DFT results

InAl3AsSb3 (space group Pm); DFT-r2SCAN; calculated widest gap near the Fermi level 0.573 eV; calculated gap between filled and empty levels 0.573 eV
Hg1 Mg1 Te2 (space group C2/c, monoclinic), substitutional Se impurity at the Te site, on 1 of 16 sublattice sites; DFT-HSE06; calculated widest gap near the Fermi level 2.154 eV; calculated gap between filled and empty levels 2.154 eV